Calculated properties

At the r2SCAN+rVV10 level, K2SnSb2Se6 in P-3, no. 147 shows a magnetic moment of 0.00 μB per atom.
According to r2SCAN, Li2Rh2C in P4/mmm has a magnetic moment of 0.00 μB per atom.
At the r2SCAN+U+rVV10 level, CoMoTeO6 in P21212, no. 18 shows a magnetic moment of 0.00 μB per atom.
At the r2SCAN level, Ti4ZnN2 in Cmcm, no. 63 shows a magnetic moment of 0.00 μB per atom.
At the r2SCAN level, Mg2Rh3Zn in Cmmm, no. 65 shows a magnetic moment of 0.00 μB per atom.
At the r2SCAN+U level, perovskite gadolinium manganite shows a magnetic moment of 0.60 μB per atom.
According to r2SCAN+rVV10, KPd3Te4 in Fmm2, no. 42 has a magnetic moment of 0.00 μB per atom.
At the r2SCAN level, HfSiAs in P4/nmm, no. 129 shows a magnetic moment of 0.00 μB per atom.
According to r2SCAN+rVV10, LiRhSn4 in I4/mcm, no. 140 has a magnetic moment of 0.00 μB per atom.
At the r2SCAN level, MgIn2N2 in R-3m shows a magnetic moment of 0.00 μB per atom.
At the r2SCAN level, Ti7Nb8FeC16 in P-1, no. 2 shows a magnetic moment of 0.00 μB per atom.
According to r2SCAN+rVV10, Al2GeS in I-42d, no. 122 has a magnetic moment of 0.00 μB per atom.
At the PBEsol level, La2Pd6P3 in P-62m, no. 189 shows a magnetic moment of 0.00 μB per atom.
At the r2SCAN level, MoPd4 in R-3m shows a magnetic moment of 0.00 μB per atom.
According to r2SCAN, BaCu9Si4 in I4/mcm has a magnetic moment of 0.00 μB per atom.
According to r2SCAN, tetragonal perovskite strontium tantalum oxynitride has a magnetic moment of 0.00 μB per atom.
According to r2SCAN+U, La2MgNiO6 in C2/m has a magnetic moment of 0.00 μB per atom.
At the r2SCAN+rVV10 level, Si2Se in Cmcm, no. 63 shows a magnetic moment of 0.00 μB per atom.
At the r2SCAN+rVV10 level, Ca4As2Te in I-42d, no. 122 shows a magnetic moment of 0.00 μB per atom.
At the r2SCAN level, Mg3AlMo4N8 in P63/mmc, no. 194 shows a magnetic moment of 0.00 μB per atom.
At the r2SCAN level, Tm7Ta8MnC16 in P-1, no. 2 (remark: 4f moments left out; the magnetic order is undecided) shows a magnetic moment of 0.00 μB per atom.
At the r2SCAN+rVV10 level, TiSnSe3 in Pnma, no. 62 shows a magnetic moment of 0.00 μB per atom.
According to r2SCAN+rVV10, Hg3SeS2 in C2, no. 5 has a magnetic moment of 0.00 μB per atom.
According to r2SCAN, CuZn3 in P3m1, no. 156 has a magnetic moment of 0.00 μB per atom.
At the r2SCAN level, CaNdNi4P4 in P4/mmm, no. 123 (remark: 4f moments left out) shows a magnetic moment of 0.00 μB per atom.
According to HSE06, Bi3InO7 in C2221, no. 20 has a magnetic moment of 0.00 μB per atom.
According to HSE06, K2SnSe3 in P21/c, no. 14 has a magnetic moment of 0.00 μB per atom.
At the HSE06+D3 level, rubidium stannate (Rb2SnO3) in Cmcm, no. 63 shows a magnetic moment of 0.00 μB per atom.
According to r2SCANh, Ca8ScIn15O32 in R-3m has a magnetic moment of 0.00 μB per atom.
According to r2SCAN, Zr2Ta3Si4 in P21/c has a magnetic moment of 0.00 μB per atom.
According to r2SCAN+rVV10, BaHg2Bi in Fm-3m, no. 225 has a magnetic moment of 0.00 μB per atom.
At the r2SCAN level, BaMg3In9 in C2/m, no. 12 shows a magnetic moment of 0.00 μB per atom.